CAM-B3LYP predicts that In2Al3PAs4 [I-4m2] (at 4 GPa) has a calculated smallest valence-to-conduction band gap at the same k-point of 4.598 eV.